Calculated properties

- vacant O site near the boundary between non-crystalline HfO<sub>2</sub> and non-crystalline Al<sub>2</sub>O<sub>3</sub>, interface 1, depth 4.1 Å into a-HfO<sub>2</sub>, 3 hafnium neighbors: DFT-r2SCAN (remark: one site in one model; the same calculation in HSE06 missed its lab check) transition level above valence band of amorphous HfO2 (+1/0) 2.79 eV
- N-decorated O vacancy near the interface of amorphous HfO<sub>2</sub> on amorphous SiO<sub>2</sub>, 2.7 angstroms inside the HfO<sub>2</sub> (amorphous) from interface 1: DFT-r2SCAN (remark: one site in one model; the glass itself may hold the carrier; the passivant doesn't stay bonded at the defect; the defect moves or rebonds away from this site; includes a wider rearrangement of the stack; the same calculation in HSE06 missed its lab check) transition level above valence band of amorphous HfO2 (+5/+4) 0.20 eV